Calculated properties

formula & symmetry & theory & result \\
\hline
PbEuF7 & P21 & r2SCAN meta-GGA & density of states effective mass for electrons 14 m_0; CB effective density of states at 300 K 1.4e+21 cm⁻³; gap to the next-higher conduction band in the same spin channel 0.00 eV; absolute energy difference between the majority- and minority-spin conduction band edges 1.97 eV; hole DOS effective mass 16 m_0; effective valence band density of states (300 K) 1.7e+21 cm⁻³ \\
orthorhombic Ba$_2$Ga$_3$Ge & Fmmm & r2SCAN meta-GGA & bulk modulus K 45 GPa \\
CsIn2PuBr6 & P1 & r²SCAN+U & average atomic basin volume of cesium from Bader analysis 40.7 Å³; average atomic basin volume of indium from Bader analysis 34.5 Å³; average atomic basin volume of plutonium from Bader analysis 22.0 Å³; average atomic basin volume of bromine from Bader analysis 42.7 Å³ \\
orthorhombic MoB & - & r2SCAN meta-GGA & elastic constant C$_{44}$ 214 GPa; elastic constant C$_{55}$ 249 GPa; elastic constant C$_{66}$ 224 GPa \\